Simulation summary

crystal & case & theory & remark & isotropic component of the ¹⁷O hyperfine tensor [MHz] & smallest-magnitude principal value of the ¹⁷O hyperfine tensor [MHz] & intermediate-magnitude principal value of the ¹⁷O hyperfine tensor [MHz] & ¹⁷O hyperfine principal value (largest in magnitude) [MHz] \\
\hline
low-density non-crystalline InGaZnO$_4$ (mass density 4.75 g/cm³) & O atom (neighbours Zn at 1.97 Å (which has 3 O), Zn at 2.04 Å (4 O), In at 2.20 Å (6 O), In at 2.25 Å (6 O); 3.54 Å from the defect) at an O vacancy holding one H (charge 0; as H on metal; the missing O was bonded to 1 In, 1 Ga and 1 Zn; nearest metals In at 1.8 Å, Zn at 2.0 Å, Ga at 2.3 Å, In at 3.7 Å and Zn at 4.1 Å) & r²SCAN & not checked against measurements; a learned potential made the glass; this form is never the stable one in HSE06 & -19.1 & -14.7 & -14.7 & -27.8 \\